## H_i near the SiO2/Si0.75Ge0.25(110) interface, Si0.75Ge0.25 coherently strained to Si, d = 0.6 Å from interface 2 into Si0.75Ge0.25, q = +1: 2 Si neighbours, q = -1: 1 Si neighbours
DFT (r2SCAN) results
remark: one site in one model; a metastable level in HSE06; the same calculation in HSE06 missed its lab check
defect transition level (+1/0) above EV of Si0.75Ge0.25: 0.32 eV
defect transition level (0/-1) above EV of Si0.75Ge0.25: 0.07 eV

## Si dangling bond (backed by one Ge, one O and one Si) with added O near the interface of HfO2/SiO2 on Si0.75Ge0.25(001) strained to Si, Si0.75Ge0.25 side, 0.6 Å from interface 1, i.e. the upper (001) face of Si0.75Ge0.25 meeting SiO2
hybrid DFT (HSE06) results
remark: one site in one model; one charge is only metastable; a lower structure may be missing; the passivant also bonds to other atoms; the defect moves or rebonds away from this site; this method missed its lab check
defect transition level (+1/0) above EV of Si0.75Ge0.25: 1.06 eV

## Si vacancy near the pseudomorphic Si0.75Ge0.25/Si(001) interface, distance from interface 1 into Si0.75Ge0.25 = 4.8 Å, 4 bonds to Si
hybrid DFT (HSE06) results
remark: one site in one model; a nearby site is lower; a lower state of another sort isn't counted; includes a wider rearrangement of the stack; this method missed its lab check
defect transition level (0/-1) above EV of Si0.75Ge0.25: 0.53 eV
E_CBM(Si0.75Ge0.25) − ε(0/-1): 0.38 eV
thermodynamic transition level ε(0/-1) relative to the Si valence band maximum: 0.79 eV
trap level depth Ec − Et for the 0/-1 transition, relative to Ec of silicon: 0.34 eV
defect transition level (-1/-2) above EV of Si0.75Ge0.25: 0.66 eV
E_CBM(Si0.75Ge0.25) − ε(-1/-2): 0.25 eV